At the DFT-PBEsol level, Cu3Zn in Pm-3m shows an E_f of -0.07 eV per atom. When Cu3Zn (phase not stated) is measured, the formation enthalpy is -30.1 kJ/mol, or -0.0781 eV/atom (298 K).
According to SOGGA, the (001) surface plane of In2ZrCl6 in C2/m (11.5 Å thick film) (remark: doubtful: it includes the strain energy of another functional's geometry) has a surface energy of 0.02 J/m^2.
According to MACE-MPA-0 (machine-learned potential), stannite copper cadmium germanium selenide has an E_f of -0.35 eV per atom.
According to DFT-PBEsol, a neutral In-on-Ag antisite defect (InAg) (6-fold site) in Sr3Ag8In3 in C2/m (relative to the pure elements, supercell of 28 atoms) has a defect formation energy of -0.30 eV.